GGA-PBEsol run on tetragonal As4Pd3Sr2Ti [P-4m2], Ba_Sr, doped with 25% barium finished: density of states within about 0.4 eV of the Fermi level = 0.502 states/eV per atom
r2SCAN meta-GGA run on monoclinic Al2Ga5Zn4 [C2/m] finished: density of states within about 0.4 eV of the Fermi level = 0.324 states/eV per atom
HSE06 hybrid DFT run on tetragonal BNi2 [I4/mcm] finished: density of states within about 0.4 eV of the Fermi level = 0.385 states/eV per atom
PBEsol+SOC run on orthorhombic Ga5U3 [Cmmm], Ge_Ga (site 2 of 3), doped with 20% germanium finished: density of states within about 0.4 eV of the Fermi level = 1.548 states/eV per atom